Computed values

* titanium trialuminide in I4/mmm, no. 139, H hopping between interstitial positions, without tunneling correction, fastest direction, parallel to the (001) plane: r²SCAN+rVV10 + harmonic transition-state theory on rescaled r²SCAN geometries and vibrations (remark: not checked against measurements) log10 of the diffusivity in m²/s (100 °C) -12.3, log10 of the diffusivity in m²/s (400 °C) -9.5, log10 of the diffusivity in m²/s (800 °C) -8.3, activation energy of diffusion (Arrhenius slope at 400 °C) 0.45 eV, log10 of the diffusion prefactor D0 in m²/s (400 °C) -6.1
* AlN(10-10) passivated with NH2 on Al and H on N, one on each top-layer atom, reaction N-AlMe(OiPr)* + H → N-Al(OiPr)* + CH4 (ligand's removal by a hydrogen atom; following N-H* + AlMe2(OiPr) → N-AlMe(OiPr)* + CH4; the grafted Al is bonded to one N and one NH2 of the surface), surface supercell of 0.93 nm²: transition-state theory on RPBE//r²SCAN+rVV10 (remark: not checked against measurements) log10 of the rate of crossing the barrier in s⁻¹ (from the gas at 1 Torr, per free site, 100 °C) -6.9, log10 of the rate of crossing the barrier in s⁻¹ (from the gas at 1 Torr, per free site, 200 °C) -4.4, log10 of the rate of crossing the barrier in s⁻¹ (from the gas at 1 Torr, per free site, 300 °C) -2.8, log10 of the rate of crossing the barrier in s⁻¹ (from the gas at 1 Torr, per free site, 400 °C) -1.6
* amorphous GaZnO_x (Ga/Zn = 1/2), Ga atom (bonded to 4 O at 1.82 to 1.92 Å), quenched, defect-free, sample ID 1: r²SCAN with semicore states (remark: such values missed their lab check; a learned potential made the glass) quadrupole coupling C_Q of ⁷¹Ga 17.6 MHz
* In-Ga-Zn oxide (amorphous, 5:1:6 metal atomic ratio), Zn atom (bonded to 4 O; 2.95 Å from the defect) at interstitial H (charge -1; as a hydroxyl; nearest metals Zn at 2.3 Å, Zn at 2.4 Å, Zn at 2.8 Å, Zn at 2.8 Å and In at 2.8 Å): LAK on r²SCAN geometries (remark: such values missed their lab check; a learned potential made the glass; it may ionize in a larger cell; metals trap two of the electrons, and in HSE06 such forms are almost never as stable as charge +1; includes a lasting rearrangement of the glass) quadrupole coupling C_Q of ⁶⁷Zn 25.6 MHz